First-principles data

PET-OMat-S (machine-learned potential) predicts that the (1 1 0) face of TiTaNiAu [P4mm, #99] (4.5 Å thick film) has a surface formation energy of 1.9 J/m^2.
HSE06 predicts that the (1 1 0) face of TiTa₂C₂ [C2/c, #15] (13.3 Å thick film) (remark: doubtful: it includes the strain energy of another functional's geometry) has a surface formation energy of 3.6 J/m^2.
HISS gives the (11-20) surface of Pd2Cu7 [P-31m] (6.8 Å film) (remark: doubtful: it includes the strain energy of another functional's geometry) a surface formation energy of 1.5 J/m^2.
r2SCAN gives the (0 0 1) face of baryte (barium sulphate) (7.1 Å thick film) a surface formation energy of 0.4 J/m^2.
MACE-MPA-0 (machine-learned potential) predicts that the (1 1 0) face of IrCo₇Ni₂ [C2/m, #12] (9.8 Å thick film) has a surface formation energy of 2.5 J/m^2.
vdW-DF3-opt2 gives the (1 0 0) face of ScCoBN [P4/nmm, #129] (6.6 Å thick film) (remark: doubtful: it includes the strain energy of another functional's geometry) a surface formation energy of 2.7 J/m^2.
HISS+SOC predicts that the (110) surface of HfNbN2 [Pbcm] (8.0 Å film) (remark: doubtful: it includes the strain energy of another functional's geometry) has a surface formation energy of 2.6 J/m^2.
r2SCAN predicts that the (0001) face of MoPt₃Pd₃ [P6₃/m, #176] (9.0 Å thick film) has a surface formation energy of 1.8 J/m^2.
HSE06 gives the (1 0 0) face of Ca₂Pt₂In [C2/c, #15] (4.8 Å thick film) (remark: doubtful: it includes the strain energy of another functional's geometry) a surface formation energy of 1.0 J/m^2.
r2SCAN+SOC gives the (11-20) surface of InBP2 [P3m1] (9.0 Å film) (remark: doubtful: it includes the strain energy of another functional's geometry) a surface formation energy of -0.1 J/m^2.
HSE06 predicts that the (112̄0) face of Ba₂AuO₂I [R3̄m, #166] (10.8 Å thick film) has a surface formation energy of 0.4 J/m^2.
HSE06 gives the (1 0 0) face of Mg₂Ir₂Si [P4/mbm, #127] (6.1 Å thick film) (remark: doubtful: it includes the strain energy of another functional's geometry) a surface formation energy of 2.0 J/m^2.
HSE06 gives the (0 0 1) face of ScPdP [Pnma, #62] (7.4 Å thick film) (remark: doubtful: it includes the strain energy of another functional's geometry) a surface formation energy of 1.9 J/m^2.
GAM predicts that the (0 0 1) face of Co₄Ni [Immm, #71] (18.3 Å thick film) (remark: doubtful: it includes the strain energy of another functional's geometry) has a surface formation energy of 2.8 J/m^2.
SOGGA gives the (100) surface of Pd7Ni5 [C2/m] (16.3 Å film) (remark: doubtful: it includes the strain energy of another functional's geometry) a surface formation energy of 2.1 J/m^2.
r2SCAN predicts that the (0 1 0) face of Zr₃MoC₂N₂ [Cm, #8] (6.4 Å thick film) has a surface formation energy of 2.8 J/m^2.